Calculated properties

Compound	Symmetry	System	Theory	Remark	Result	observed
zircon (ZrSiO4)	-	-	PBE0@PBE	-	theoretical electronic band gap 7.58 eV	band gap 6.5 eV (body-centred tetragonal, approximate)
Sr2FeO3Cl	P4/nmm	(100) surface, 5.8 Å film	PBEsol	not the ground state	density of states within about 0.2 eV of the Fermi energy 0.198 states/eV per atom	-
NaTiNBr	R3m	S substituting for Br, 25% S	PBE	-	density of states within about 0.4 eV of the Fermi energy 0.489 states/eV per atom; spin polarization near the Fermi level 27.24 %; total spin magnetic moment of the cell 1.691 μ_B; maximum atom-resolved spin moment 0.428 μ_B	-
WGeSi	-	film, in (100) orientation,, about 8 Å thick, with tantalum in place of the outermost germanium	LDA	-	density of states within about 0.2 eV of the Fermi energy 0.693 states/eV per atom	-